Simulation summary

| formula | case | theory | remark | result |
|---|---|---|---|---|
| the gas-phase ligand exchange Cu(iPr-amd) + SiH(CH3)3 → CuH + Si(CH3)3(N(C(CH3)(NCH(CH3)2))(CH(CH3)2)) | iPr-amd: N,N'-diisopropylacetamidinate | ωB97X-D3(BJ) | - | length of the new copper–hydrogen bond in the first reaction product 1.49 angstrom; MBO of the newly formed Cu–H bond in product 1 1.02; q_Cu (Hirshfeld, product 1) 0.20 e; interatomic distance R(Si-N) of the newly created bond in the second product 1.78 angstrom; Mayer bond index for the Si-N bond formed in the second product 1.04; Hirshfeld atomic charge of Si in the second reaction product 0.41 e |
| SiHI2 adsorbed on the CH3-precovered, Si-terminated C54-TiSi2(111) surface (10.3 CH3/nm²) | 1.36 nm² surface supercell | r²SCAN+rVV10//rev-vdW-DF2 | the same calculation in rev-vdW-DF2 missed its lab check on clean surfaces; the surface itself rearranges; includes a transfer of charge that depends on the cell, and is probably overstated; the layer has a lower arrangement that the search missed; may include a further rebuilding of the surface | formation energy referenced to gas-phase HI, SiH4 and H2 -0.81 eV |